{"formula": "Sc4BiTe2S", "sg": "#47", "xc": "PET-OMat-S (machine-learned potential)", "remark": "doubtful: the cell and its end members may not have kept one structure", "ΔH_mix relative to Sc4BiS3 (Pmmm) and Sc4BiTe3 (Pmmm) [meV/atom]": 24.82}
{"formula": "Sc4BiTeS2", "sg": "#47", "xc": "PET-OMat-S (machine-learned potential)", "remark": "doubtful: the cell and its end members may not have kept one structure", "ΔH_mix relative to Sc4BiS3 (Pmmm) and Sc4BiTe3 (Pmmm) [meV/atom]": 115.6}